DFT results

TaPd7 (space group I4/mmm, tetragonal), -1.5% isotropic strain within the (110) plane | PBEsol | volume 14.6 Å³ per atom
ordered SnS0.5Se1.5, 2D sheet | r2SCAN (remark: doubtful) | ionization potential 6.49 eV